First-principles data

With r2SCAN+rVV10, we obtain for a neutral Al atom on C's site in H-terminated C(001)-2×1 diamond (surface supercell of 1.01 nm²) (remark: includes a rearrangement of the surface) a mean bond distance from Al in the top atomic layer to neighbouring host atoms of 2.01 angstrom.